Calculated properties

optB88-vdW gives ZnHfNbC [P2/m] (remark: doubtful: it includes the strain energy of another functional's geometry) a formation energy of -0.53 eV per atom.

r²SCAN gives Na2AgPS4 [I-4, #82] a formation energy of -0.79 eV per atom.

GGA-PBEsol predicts that MgZnPI [Pmm2, #25] has a formation energy of -0.55 eV per atom.

SCAN predicts that TaCr2B4 [Immm, #71] (remark: doubtful: it includes the strain energy of another functional's geometry) has a formation energy of -0.50 eV per atom.

AM05 gives Mg3ZnSn2Si2O12 [P1] (remark: doubtful: it includes the strain energy of another functional's geometry) a formation energy of -2.18 eV per atom.

PET-OMAD-S (machine-learned potential) predicts that TaAs [P63/mmc, #194] has a formation energy of 0.13 eV per atom.

MS2 predicts that Cs3ScF6 [Fm-3m, #225] (remark: doubtful: it includes the strain energy of another functional's geometry) has a formation energy of -3.30 eV per atom.

GGA-PBEsol gives Y5TiZn6 [Immm] a formation energy of -0.29 eV per atom.

AM05 predicts that Ag2GaAsSe4 [I-4] has a formation energy of -0.17 eV per atom.

r²SCAN predicts that HfTa2TiO8 [P2/m, #10] has a formation energy of -3.25 eV per atom.

HSE gives CsZn2I5 [C2, #5] a formation energy of -1.08 eV per atom.

MACE-MPA-0 (machine-learned potential) predicts that Nb8AlCr3Mo4 [Pm-3m] has a formation energy of -0.05 eV per atom.